Simulation summary

compound, system, theory, remark, result
(111)-oriented SrF₂ surface, "reaction Sr* + 2 F* + CO(g) → Sr vacancy + SrF2(CO)(g) at a top Sr atom (originally bonded to 7 F), 1.29 nm² cell", HSE06-D3(BJ)//r²SCAN+rVV10, not checked against measurements, total reaction energy per atom removed 6.36 eV
an O vacancy with added NH near the interface of amorphous SiO2 on amorphous InGaZnO4, 6.4 Å into the amorphous InGaZnO4 from interface 1, HSE06 hybrid DFT, one site in one model; a metastable level; the glass itself may hold the carrier; the passivant doesn't stay bonded at the defect; includes a wider rearrangement of the stack; an unsure charge correction; this method missed its lab check, "E(+5/+4) − EV, with EV of amorphous InGaZnO₄ 1.75 eV"